crystal	system	functional	remark	Gibbs free energy barrier at 25 °C (largest rise from the reactants or any preceding minimum) [kJ mol⁻¹]	common logarithm of the transition-state theory (TST) rate per bond per second in 1 molar etchant at 25 °C
acidic hydrolysis of Si(SiH3)3–Cl (a cluster model for Si after halogen-based etching) at its Si–Cl bond by H3O⁺ in water	1 extra explicit H2O, etchant concentration 1 mol/L, direct, adduct-free	PBE0-D3(BJ)/SMD//B3LYP-D4	this method missed its lab check; rough, as its top isn't a saddle; with so few waters the barrier may be far off	120.1	-8.2